Crystal & Space group & Case & Theory & Remark & Result & experiment \\
\hline
ordered Sb$_2$Se$_{1.5}$Te$_{1.5}$ & C2/m, No. 12 & - & PBEsol & - & ΔH$_f$ -0.18 eV per atom & - \\
In3GaTe4 & I-42m & (100) surface, 8.3 Å film & PBEsol & - & surface energy γ 0.20 J m-2 & - \\
InGaSSe & P-6m2 & - & HSE06 & - & calculated largest spacing between adjacent energy levels near the Fermi level 1.588 eV; calculated energy separation between the highest filled and lowest empty states 1.588 eV & - \\
(11-20) ordered In$_{0.5}$Ga$_{0.25}$Al$_{0.25}$Sb surface & P3m1, No. 156 & d$_{slab}$ = 4.5 Å & PBEsol & - & average nearest-neighbour interatomic distance 2.671 Å; slab thickness between the outermost nuclei 3.046 Å; min. internuclear distance 2.597 Å & - \\
orthorhombic GeS & Pnma & sheet, 3 layers & rev-vdW-DF2 & doubtful & orientationally averaged effective hole mass (harmonic average) 1.931 m_e & - \\
In5As3Sb2 & R3m & Pb substituting for In (site 5 of 5), 6.67% Pb & PBEsol & - & unit-cell edge length a 4.465 Å; c 54.22 Å; ⟨d$_{NN}$⟩ (dopant site, 4-fold coordination) 2.798 Å; relative variation of the volume per atom 1.342 % & - \\
(001) WIrO$_4$ surface & P2$_1$/c, No. 14 & d$_{slab}$ = 10.4 Å & PBEsol & doubtful & mean density of states in a window of roughly ±0.2 eV centred on E$_F$ 0.284 states/eV per atom & - \\
cubic SrTiO3 & Pm-3m & Ni substituting for Ti, 1 in 8 & PBEsol & - & calculated largest spacing between adjacent energy levels near the Fermi level 0.452 eV; calculated energy separation between the highest filled and lowest empty states 0.281 eV & undoped SrTiO3 (Pm-3m): band gap 3.2 eV (298 K) \\
rock-salt InN & Fm-3m & (001) surface, 14.1 Å film & PW91 & doubtful: it includes the strain energy of another functional's geometry & surface energy γ 0.74 J m-2 & - \\
BaFe2S4 & I4/m & - & LDA & - & mean density of states in a window of roughly ±0.2 eV centred on E$_F$ 0.595 states/eV per atom & - \\
Si6Ge5Sn & P3m1 & neutral Si vacancy (site 4 of 6), 36-atom cell & PBE & doubtful: the moment doesn't fit the electron count, so bands are partly filled on this k-mesh & total magnetization of the cell 0.667 μB; maximum local spin moment 0.040 μB & - \\
Sc$_2$Ge$_2$Se$_2$S$_3$ & P3m1, No. 156 & - & rVV10 & - & electron effective mass m* 0.31 m_e & - \\
half-Heusler MgCuBi & F-43m & neutral Bi vacancy, 24-atom cell, from the pure elements & PET-OMat-S (machine-learned potential) & - & E$_f$ 2.04 eV & - \\
ordered Mg$_{0.2}$Zn$_{0.8}$O & Cm, No. 8 & - & PBEsol & - & unit-cell edge length a 10.69 Å; cell length b 3.234 Å; c 7.889 Å & - \\
ordered In$_{0.4}$Ga$_{0.2}$Al$_{0.4}$As & Cm, No. 8 & - & PBE & - & electron effective mass m* 0.03 m_e & - \\
ordered W$_{0.5}$Mo$_{0.5}$S$_{1.5}$Se$_{0.5}$ & P3m1, No. 156 & point defect $\mathrm{Ta_{W}}$, 1/4 substitution & LDA & doubtful: it includes the strain energy of another functional's geometry & substitution energy E$_{sub}$ -0.76 eV & - \\
Cu (copper) & Fm-3m, No. 225 & (111) surface plane, d$_{slab}$ = 4.2 Å & PBE+D3 & doubtful: it includes the strain energy of another functional's geometry & surface energy γ 2.01 J m-2 & Cu (fcc, Fm-3m): mean surface energy 1.75 J/m² \\
GeCSi$_6$ & Cm, No. 8 & - & PBE & - & unit-cell edge length a 12.29 Å; cell length b 3.722 Å; c 6.449 Å; volumetric mass density 2.895 g/cc; average nearest-neighbour interatomic distance 2.155 Å; β angle of the conventional unit cell 100.0 deg & - \\
θ-CuGa$_2$ & - & point defect $\mathrm{Al_{Ga}}$, 25% Al doping & PBEsol & - & unit-cell edge length a 2.803 Å; c 5.752 Å; ⟨d$_{NN}$⟩ (dopant site, 9-fold coordination) 2.657 Å; relative variation of the volume per atom 0.074 % & - \\
Hg2SSe & P3m1 & neutral Hg-on-Se antisite, under -3% of biaxial strain in the (0001) plane, 36-atom cell, from the pure elements & r2SCAN+D3(BJ) & doubtful: it includes the strain energy of another functional's geometry & E$_f$ 1.67 eV & - \\
L10 FeNi & P4/mmm & (110) surface, 7.0 Å film & PBEsol & - & surface energy γ 2.78 J m-2 & - \\
InAlN2 & P3m1 & neutral In vacancy, 36-atom cell & PBEsol & - & total magnetization of the cell 2.997 μB & - \\
(010) alpha-Bi$_2$Pd surface & - & d$_{slab}$ = 6.4 Å & PBE & - & mean density of states in a window of roughly ±0.2 eV centred on E$_F$ 0.552 states/eV per atom & - \\
CuGaW$_2$O$_8$ & C2/c, No. 15 & - & PBEsol & - & orientationally averaged effective hole mass (harmonic average) 1.982 m_e & - \\